First-principles data

crystal  space group  system  theory  elastic Debye temperature [K]
tetragonal MgRuSc2  P4/mmm  -  HSE  392.9
monoclinic Ta6Ti2Zr  C2/m  -  GGA-PBEsol  237.2
monoclinic AuS  P21/c  -  vdW-DF3-opt2  174.1
TiPt3Cu2  Cmmm  -  GGA-PBEsol  345.5
orthorhombic O3PbZn2  Immm  same cell size and shape as BaZn2O3  r²SCAN  313.1
monoclinic Co2CrMn5Mo4  C2/m  -  GGA-PBEsol  564.3
hexagonal AsBaNa  P-62m  -  GGA-PBEsol  240.3
orthorhombic IrLaLu5Se2  Amm2  -  GGA-PBEsol  202.6